Calculated properties

With r2SCAN meta-GGA, we obtain for zircon-type ScAsO4 (I4_1/amd, #141) (remark: doubtful: it includes the strain energy of another functional's geometry) a heat of formation of -2.50 eV per atom.
With DFT (PBEsol), we obtain for HfTi3O8 (C222) a heat of formation of -3.22 eV per atom.
Calculations on monoclinic IrCo2 (C2/m, #12) with WC (remark: doubtful: it includes the strain energy of another functional's geometry) yield a heat of formation of 0.06 eV per atom.
Calculations on rhombohedral RbFeP3O9 (R3, #146) with PBE+U yield a heat of formation of -2.58 eV per atom.
Calculations on hexagonal SmCrGe3 (P6_3/mmc, #194) with DFT (PBE) yield a heat of formation of -0.38 eV per atom.
With DFT (PBEsol), we obtain for Nb2SnS (Imm2) a heat of formation of -0.48 eV per atom.
With DFT (PBEsol), we obtain for tetragonal CSi5 (I-4m2, #119) a heat of formation of 0.23 eV per atom.
Calculations on trigonal ordered Mg0.5Zn0.5O (P3m1, #156) (P3m1 atomic arrangement with 12% mixed pairs) with DFT (PBE) yield a heat of formation of -2.05 eV per atom.
Calculations on tetragonal LaLuTi2O6 (P4/mmm, #123) with r2SCAN meta-GGA (remark: doubtful: it includes the strain energy of another functional's geometry) yield a heat of formation of -3.34 eV per atom.
Calculations on BiSb3Se6 (R3m) with PBE+D3 yield a heat of formation of -0.29 eV per atom.
With PBE+U, we obtain for cubic CaCr3Co4O12 (Im-3, #204) a heat of formation of -1.72 eV per atom.
Calculations on monoclinic ordered NiGe0.25Si0.75 (Pm, #6) with PET-OMat-S (machine-learned potential) yield a heat of formation of -0.42 eV per atom.
With TPSS, we obtain for orthorhombic CoVTe4 (Cmmm, #65) (remark: doubtful: it includes the strain energy of another functional's geometry) a heat of formation of -0.03 eV per atom.
With MACE-MPA-0 (machine-learned potential), we obtain for rhombohedral Ti4AlN5 (R-3m, #166) a heat of formation of -1.63 eV per atom.
Calculations on tetragonal ordered Sn0.5Ge0.5O (P4mm, #99) with DFT (PBE) (remark: doubtful: it includes the strain energy of another functional's geometry) yield a heat of formation of -1.08 eV per atom.
Calculations on Mn3GaN (Pm-3m) with DFT (PBEsol) yield a heat of formation of -0.43 eV per atom.
With DFT (PBE), we obtain for hexagonal ordered Sn0.5Si0.5C (P6_3mc, #186) a heat of formation of 0.41 eV per atom.
Calculations on Ti2Ru2AsP (P-6) with MACE-MPA-0 (machine-learned potential) yield a heat of formation of -0.87 eV per atom.
Calculations on rhombohedral Pt6TeSe5 (R32, #155) with MACE-MPA-0 (machine-learned potential) yield a heat of formation of -0.11 eV per atom.
With DFT (PBEsol), we obtain for hexagonal Sc2TlP3 (P-6m2, #187) a heat of formation of -0.71 eV per atom.
When CdTiO3 (phase not stated) is measured, the formation enthalpy is -1231.8 kJ/mol (298 K). Calculations on CdTiO3 (Pnma) with SevenNet-0 (machine-learned potential) yield a heat of formation of -2.27 eV per atom.
With MS2, we obtain for orthorhombic SnSi3C2Ge2 (Amm2, #38) (remark: doubtful: it includes the strain energy of another functional's geometry) a heat of formation of 0.44 eV per atom.
Calculations on rhombohedral Cd2AsBr (R3m, #160) with SevenNet-l3i5+D3(BJ) (machine-learned potential) yield a heat of formation of -0.34 eV per atom.
With r2SCAN meta-GGA, we obtain for hexagonal LiPbSn (P6_3/mmc, #194) a heat of formation of -0.10 eV per atom.